Calculated properties

Li3CuO2F2 (Cmmm) | r²SCAN+U+rVV10 | volumetric mass density: 3.79 g/cm3 | energy relative to competing phases: 33 meV atom⁻¹
PbTe2 (lead telluride) (I4/mcm) | r²SCAN+rVV10 | volumetric mass density: 7.75 g/cm3 | energy relative to competing phases: 50 meV atom⁻¹ | energy of cohesion: 2.98 eV per atom | DOS at the Fermi level: 0.05 per eV per atom
Sb2TeBr (R-3m) | r²SCAN+rVV10 | volumetric mass density: 5.54 g/cm3 | energy relative to competing phases: 29 meV atom⁻¹ | energy of cohesion: 2.66 eV per atom
post-perovskite ferric oxide (Cmcm) | r²SCAN+U | volumetric mass density: 5.55 g/cm3 | energy relative to competing phases: 176 meV atom⁻¹ [expt.: Fe2O3 (α, R-3c): density 5.24 g/cm³ (mineral)]
Sr6Sn2ON (Fm-3m) | r2SCAN | volumetric mass density: 4.72 g/cm3 | energy relative to competing phases: -17 meV atom⁻¹ | energy of cohesion: 3.75 eV per atom | DOS at the Fermi level: 0.51 per eV per atom
Mn-Ga-Al compound MnGaAl (Amm2) | r2SCAN | volumetric mass density: 5.16 g/cm3 | energy relative to competing phases: 59 meV atom⁻¹ | energy of cohesion: 3.39 eV per atom | DOS at the Fermi level: 0.43 per eV per atom
MgIn2SnO6 (magnesium indium tin oxide) (R3) | r2SCAN | volumetric mass density: 6.51 g/cm3 | energy relative to competing phases: 19 meV atom⁻¹ | energy of cohesion: 4.75 eV per atom
Ni-Al compound Ni7Al (Fm-3m) | r2SCAN | volumetric mass density: 8.45 g/cm3 | energy relative to competing phases: 23 meV atom⁻¹ | energy of cohesion: 4.71 eV per atom | DOS at the Fermi level: 1.03 per eV per atom
Ho2AlS (R-3m) | r²SCAN+rVV10 | volumetric mass density: 7.05 g/cm3 | energy relative to competing phases: 100 meV atom⁻¹ | DOS at the Fermi level: 0.42 per eV per atom
Mg2HgF6 (P42/mnm) | r2SCAN | volumetric mass density: 5.30 g/cm3 | energy relative to competing phases: 46 meV atom⁻¹ | energy of cohesion: 4.07 eV per atom
YAu8Al4 (I4/mmm) | r2SCAN | volumetric mass density: 12.86 g/cm3 | energy relative to competing phases: 19 meV atom⁻¹ | energy of cohesion: 4.03 eV per atom | DOS at the Fermi level: 0.36 per eV per atom
barium cuprate (P4/mmm) | r2SCAN | volumetric mass density: 6.41 g/cm3 | energy relative to competing phases: 66 meV atom⁻¹ | energy of cohesion: 4.70 eV per atom | DOS at the Fermi level: 0.09 per eV per atom
Zr3SnO8 (zirconium tin oxide) (P1) | r2SCAN | volumetric mass density: 6.07 g/cm3 | energy relative to competing phases: 33 meV atom⁻¹ | energy of cohesion: 6.83 eV per atom
Sr-Mg-Zn compound Sr3MgZn3 (Cmcm) | r2SCAN | volumetric mass density: 3.88 g/cm3 | energy relative to competing phases: 15 meV atom⁻¹ | energy of cohesion: 1.82 eV per atom | DOS at the Fermi level: 0.68 per eV per atom
C14 HfAl2 (P63/mmc) | r²SCAN+rVV10 | volumetric mass density: 7.58 g/cm3 | energy relative to competing phases: -52 meV atom⁻¹ | energy of cohesion: 5.24 eV per atom | DOS at the Fermi level: 0.28 per eV per atom [expt.: density 7.532 g/cm³ (X-ray)]
Sn3Se4 (tin selenide) (Pbam) | r2SCAN | volumetric mass density: 5.30 g/cm3 | energy relative to competing phases: 24 meV atom⁻¹ | energy of cohesion: 3.26 eV per atom
Li4BaP2 (R-3m) | r2SCAN | volumetric mass density: 2.80 g/cm3 | energy relative to competing phases: -12 meV atom⁻¹ | energy of cohesion: 3.10 eV per atom
Rh3Pb2S2 (R-3m) | r²SCAN+rVV10 | volumetric mass density: 9.96 g/cm3 | energy relative to competing phases: -59 meV atom⁻¹ | energy of cohesion: 4.70 eV per atom | DOS at the Fermi level: 0.50 per eV per atom [expt.: density 9.74 g/cm³ (rhodplumsite)]
B2 ruthenium aluminide | revTPSS | volumetric mass density: 8.04 g/cm3 | DOS at the Fermi level: 0.80 per eV per atom [expt.: density 7.95 g/cm³ (B2)]
CrTi3Te6 (R-3) | r2SCAN | volumetric mass density: 6.09 g/cm3 | energy relative to competing phases: 12 meV atom⁻¹ | energy of cohesion: 3.87 eV per atom | DOS at the Fermi level: 0.57 per eV per atom
Na-Sr-Pd compound Na2Sr3Pd (Cmmm) | r2SCAN | volumetric mass density: 2.73 g/cm3 | energy relative to competing phases: 18 meV atom⁻¹ | DOS at the Fermi level: 0.53 per eV per atom
perovskite LuGaO3 | r2SCAN | volumetric mass density: 9.12 g/cm3 | energy relative to competing phases: 35 meV atom⁻¹ | energy of cohesion: 6.11 eV per atom [expt.: LuGaO3 (phase not stated): density 8.8 g/cm³]
ZnGa2GeN4 (I-42m) | r²SCAN+rVV10 | volumetric mass density: 6.12 g/cm3 | energy relative to competing phases: 5 meV atom⁻¹ | energy of cohesion: 4.40 eV per atom
Ti5Rh6Cu (Immm) | r2SCAN | volumetric mass density: 8.85 g/cm3 | energy relative to competing phases: 15 meV atom⁻¹ | energy of cohesion: 5.75 eV per atom | DOS at the Fermi level: 0.72 per eV per atom